Simulation summary

Task: estimate the DFT (PBEsol) result for Cu1 Rh1 (Cmmm, No. 65).
Answer: formation energy 0.16 eV/atom

Q: What does DFT (PBEsol) give for Cd1 Mg5 O6 (Cmmm, No. 65)?
A: The formation energy is -2.46 eV/atom.

Q: What does DFT (PBE) give for Hg3 Sb2 (Pn-3m, No. 224) (remark: doubtful: it includes the strain energy of another functional's geometry)?
A: The formation energy is 0.24 eV/atom.

Q: What does BLYP give for 2H-SiC (P63mc) (started as wurtzite) (remark: doubtful: it includes the strain energy of another functional's geometry)?
A: The formation energy is -0.28 eV/atom.
Experimentally, SiC (3C, F-43m) has a formation enthalpy of -66.9 kJ/mol (300 K).